At the RPBE//rev-vdW-DF2 level, Rh(acac)2* + H* → Rh(acac)* + Hacac* on Rh(100) (Hacac: acetylacetone (enol), acac: acetylacetonate) (remark: the saddle is only one stage's, and another may be higher; DFT didn't follow the whole path) shows an E$_{a}$ relative to separately adsorbed reactants of 0.91 eV.
At the DFT-r2SCAN level, an O atom (bonded to 3 In and 1 Zn; 3.17 Å from the defect) at interstitial H (charge +1; as a hydroxyl; nearest metals Ga at 2.4 Å, Zn at 2.4 Å, Zn at 2.6 Å, In at 2.6 Å and In at 2.7 Å) in non-crystalline In–Ga–Zn oxide with [In]:[Ga]:[Zn] = 3:2:1 (remark: such values missed their lab check; a learned potential made the glass) shows an electric quadrupole coupling constant C_Q of the O-17 nucleus of -3.26 MHz and a η$_{Q}$ of 0.20.
At the DFT-HSE06 level, N on O's site next to Y on Hf's site in monoclinic HfO2 (space group P21/c) (in its lowest form at each charge) (remark: the supercell may bias an open shell's anisotropy; not checked against measurements) shows a ΔE^f (q = +3, E$_{F}$ = E$_{v}$, hydrostatic, ΔV/V$_{0}$ = -1.5%) of 253 meV, a ΔE^f (q = +3, E$_{F}$ = E$_{v}$, hydrostatic, ΔV/V$_{0}$ = +1.5%) of -271 meV, an E$_{form}$(ε$_{biax}$ = -2%) − E$_{form}$(ε$_{biax}$ = 0), (001) plane, q = +3, E$_{F}$ = E$_{V}$ of 96 meV, an E$_{form}$(ε$_{biax}$ = +2%) − E$_{form}$(ε$_{biax}$ = 0), (001) plane, q = +3, E$_{F}$ = E$_{V}$ of -339 meV, a formation energy change ΔE$_{form}$ at the VBM for defect charge +3 (uniaxial stress ∥ [100], -1% strain) of 65 meV and a formation energy change ΔE$_{form}$ at the VBM for defect charge +3 (uniaxial stress ∥ [100], +1% strain) of -73 meV.
According to LAK on r²SCAN geometries, Bi-substituted β-Ga$_{2}$O$_{3}$ (C2/m, Bi on Ga sites, Bi/(Bi+Ga) = 8.33 at.%, 3.2×10²¹ cm⁻³) (periodic supercell, dopant charge state q = 0, site next to 6 O, undoped r2SCAN cell parameters, SOC not included) (remark: not checked against measurements) has a shift of the valence band maximum on doping, referenced to the host atomic cores of -0.043 eV, an unfolded spectral weight of the valence band maximum of 79 % and a Bi character at the top of the valence band of 0.4 %.
According to PBE0-D3(BJ)/SMD//B3LYP-D4, hydrolysis of Si-O in the Si(OH)$_{2}$-O linkage of the Si(OH)$_{2}$O(SiH$_{2}$O)$_{2}$ ring (cluster model of strained SiO$_{2}$) by water with NH$_{3}$ assisting, in aqueous solution (3 additional explicit water molecules, 1 M etchant, associative pathway, not the lowest path found) (remark: this method missed its lab check) has a Gibbs free energy of activation ΔG‡ at 25 °C for the greatest climb from the reactants or any previously reached minimum of 54.1 kJ/mol.
At the DFT-HSE06 level, the vacancy-As pair (V$_\text{Ga}$–As$_\text{Ga}$) in cubic gallium(III) arsenide (total magnetic moment 0 μB for q = -1 and 1 μB for q = -2) shows a mass-weighted lattice relaxation ΔQ between the -1 and -2 charge states of 2.13 amu^½ Å and a maximum atomic displacement between charge states -1 and -2 of 0.10 angstrom.
According to r²SCAN+rVV10, the reaction O2 → O* + O* (dissociative adsorption) on Cu(111) surface, no adsorbates or surface termination groups (slab model with a 0.88 nm² lateral cell) (remark: this method missed its lab check on barriers) has an activation energy from the adsorbed state of 0.11 eV, a transition state energy with respect to the isolated reactants of -0.97 eV and a ΔE‡_rev of 2.44 eV.
At the DFT-HSE06 level, an O vacancy near the interface of SiO2 on the polar faces of 4H-SiC (2.6 Å into the amorphous SiO2 from interface 1, the Si face, (0001), of 4H-SiC against SiO2) (remark: one site in one model; a metastable level; the carrier is trapped on other atoms nearby; this method missed its lab check) shows a +2/+1 trap level above the valence band edge of 4H-SiC of 1.13 eV and a +1/0 trap level above the valence band edge of 4H-SiC of 0.14 eV.
At the DFT-r2SCAN level, the Zn-N pair (Zn$_\text{In}$–N$_\text{O}$) in cubic indium sesquioxide (charge +2, C1 symmetry, atom: the defect's N, with 1 O and 1 Zn as neighbours) shows an O–N–Zn bond angle of 85 degrees.
According to DFT-PBEsol, randomly placed Mg atoms on Ti sites in TiSi2 (space group Fddd) (2.9 per 100 lattice sites, or 9% of the Ti sites) has a Fermi-level DOS per atom of 0.37 states/(eV atom).
At the HSE06 on r²SCAN geometries level, a Zn atom (with a share of the trapped electrons; neighbours O at 2.01, 2.02 and 2.26 Å; nearest metal Zn at 2.84 Å; 1.58 Å from the defect) at an O vacancy with one H 2.3 Å away (charge -1; as H on metal; the missing O was bonded to 2 In and 2 Zn; the metals nearest to the vacant site are Zn at 1.6 Å, In at 1.8 Å, Zn at 1.9 Å, In at 2.3 Å and Ga at 3.4 Å) in amorphous InGaZnO$_{4}$ generated with a cooling rate of 270 K/ps (remark: such values missed their lab check; a learned potential made the glass; it may ionize in a larger cell; metals trap two of the electrons, and in HSE06 such forms are almost never as stable as charge +1; the sign means little, as η is near 1) shows a ⁶⁷Zn quadrupolar coupling constant C_Q of -19.9 MHz and a η$_{Q}$ of 0.89.
According to r²SCAN+rVV10 on rescaled rev-vdW-DF2 geometries, P diffusion toward the bulk at the Mo(110) surface (1.8 × 10¹⁴ P atoms/cm², from the preferred adsorption site to the preferred site up to 2.15 Å below the surface) (remark: not checked against measurements; the saddle leads to a state with a displaced host atom) has an overall energy barrier without zero-point correction of 6.81 eV.
According to HSE06 on r²SCAN geometries, hexagonal CdSe (cadmium(II) selenide) (space group P6$_{3}$mc) (wurtzite-type, stretched along [0001] with transverse and shear stresses relaxed to zero) (remark: the same calculation in r2SCAN missed its lab check) has an ideal tensile strength (ITS) estimate at the critical strain from r2SCAN of 8.07 GPa.
According to HSE06 on r²SCAN geometries, an O atom (bonded to 1 In and 3 Zn; 4.00 Å from the defect) at interstitial H (charge -1; as a hydroxyl; nearest metals In at 2.4 Å, Zn at 2.5 Å, Zn at 2.5 Å, In at 2.6 Å and Zn at 3.4 Å) in a-InZnO (In:Zn = 1:2) (remark: such values missed their lab check; a learned potential made the glass; it may ionize in a larger cell; metals trap two of the electrons, and in HSE06 such forms are almost never as stable as charge +1) has an electric quadrupole coupling constant C_Q of the O-17 nucleus of 2.73 MHz.
According to DFT-HSE06, the C-As pair (C$_\text{Si}$–As$_\text{Si}$) in alpha-quartz silicon dioxide (minimum-energy configuration at every charge state) (remark: not checked against measurements) has a defect relaxation volume in charge state +1 at E$_{F}$ = E$_{VBM}$ of -24.2 Å³, a V$_{rel}$ (q = +1, E$_{F}$ = CBM) of -7.4 Å³, a strain derivative of the defect formation energy, dE_f/dε, for biaxial tension in the (001) plane, q = +1, E$_{F}$ at the VBM of 99 meV/%, a dE_f/dε for uniaxial stress ∥ [100] (ε > 0 in tension, q = +1, E$_{F}$ = E$_{VBM}$, min. over orientations) of 22 meV/% and a formation energy change per unit tensile strain under [100] uniaxial stress, highest value over orientations, q = +1, E$_{F}$ at the valence band maximum of 86 meV/%.
At the harmonic transition-state theory on r²SCAN+rVV10//rev-vdW-DF2 level, the reaction Cu(cyclo[CCH2CH2CHCHCH2CH2CH])* → Cu* + cyclo[CCH2CH2CHCHCH2CH2CH]* on Al/Cu-terminated θ-CuAl2(101) (remark: the same calculation in rev-vdW-DF2 missed its lab check on barriers; the saddle has no imaginary mode on a rigid slab; the saddle is mainly another motion than the bond's breaking) shows a log10 of the forward rate constant in s⁻¹ at 200 °C of 9.8, a log10 of the forward rate constant in s⁻¹ at 300 °C of 10.1, a log10 of the forward rate constant in s⁻¹ at 400 °C of 10.4 and a log10 of the reverse reaction rate per site in s⁻¹ at unit coverages and 300 °C of 8.9.
At the DFT-HSE06 level, a Pb-for-Li substitution in ferroelectric lithium metatantalate (remark: spin-orbit coupling matters here, and is left out; the host's gap is unsure) shows a charge-state transition level (+3/+1) referenced to the VBM of 2.55 eV and a charge-state transition level (+3/+1) under the CBM of 2.88 eV.
At the DD-r²SCAN level, the Cr-Zn pair (Cr$_\text{i}$–Zn$_\text{Si}$) in diamond cubic elemental silicon (minimum-energy configuration at every charge state) shows a charge-state transition level (0/-1) referenced to the VBM of 0.84 eV, a pressure coefficient of the (0/-1) transition level relative to the valence band maximum of -1 meV/GPa and a pressure coefficient of E$_{C}$ − ε(0/-1) of -16 meV/GPa.
According to HSE06-D3(BJ), the band of the bend of NH bonded to three Al (the higher in wavenumber of 2 such; one mode per cell) at the reacting site after the step O-H* + HfCl4 → O-HfCl3* + HCl on AlN(10$\bar{1}$0) fully covered with Al–OH and N–H groups (one adsorbate per top-layer Al or N) (computational cell 0.9 nm² in area) (remark: the product may have lower forms) has a wave number (harmonic) of 1033 cm^-1.
At the harmonic transition-state theory on r²SCAN+rVV10//rev-vdW-DF2 level, H loss from adsorbed (CH$_{3}$)$_{3}$CNH$_{2}$ to give CH$_{3}$C(CH$_{2}$)(CH$_{3}$)NH$_{2}$* and H* on Ir(111) after preadsorption of 1.9 C5H5 per nm² (slab area 1.61 × 10⁻¹⁴ cm² per cell) (remark: the same calculation in rev-vdW-DF2 missed its lab check on clean surfaces' barriers; the layer has a lower arrangement that the search missed; may be too fast, as any rise to the separated fragments isn't counted) shows a log10 of the forward rate constant in s⁻¹ at 200 °C of 4.9, a log10 of the forward rate constant in s⁻¹ at 300 °C of 6.2 and a log10 of the forward rate constant in s⁻¹ at 400 °C of 7.1.
According to RPBE on r²SCAN geometries, vacancy-assisted Sb migration in hexagonal NbN (niobium mononitride) (space group P$\bar{6}$m2) (at a N lattice site with a paired N vacancy, rich limits bounded by the pure elements or by spontaneously forming vacancies, no competing compounds included) (remark: the same calculation in r2SCAN missed its lab check; a structure wasn't relaxed in its final electronic state; diffusion in real samples may be far faster) has an activation energy of diffusion with equilibrium vacancies, Nb-rich of 5.17 eV and an activation energy of diffusion with equilibrium vacancies, N-rich of 7.08 eV.
At the DFT-HSE06 level, Hf on C's site in C (space group Fd-3m) (charge -1, spin 1/2, about D2d symmetry, nucleus: C with 4 C at 1.54 to 1.55 Å, 4.37 Å from the atom with the most spin, mean of 8 alike) shows an isotropic ¹³C hyperfine coupling constant of 8.54 MHz, a b(¹³C) (where A∥ = a + 2b) of 0.43 MHz, a local spin population from Voronoi analysis of 0.004 electrons, a l = 0 projected spin population in the atom's PAW sphere of 0.001 electrons and a p contribution to the site's PAW-sphere spin magnetisation of 0.002 electrons.
According to DFT-HSE06, a N-for-O substitution in m-zirconium oxide (at the O site with 3 Zr neighbors (average distance 2.09 Å), spin moment 0 μB in the +5 charge state and 1 μB in the +4 charge state) (remark: it has rearranged away from the named sites; such energies were too low in their lab check) has a vertical photoluminescence energy for electron capture at charge +5 of 2.99 eV.
At the DFT-r2SCAN level, a Zn-for-N substitution in trigonal Nb$_{2}$N (niobium subnitride) (space group P$\bar{3}$1m) (lowest-energy inequivalent site) shows a q$_{Bader}$(Zn) of -1.22 e, a Zn magnetic moment of 0 Bohr magnetons, a trace of the relaxation volume tensor of 14.9 Å³ and a d$_{min}$(Zn-Nb) of 2.41 angstrom.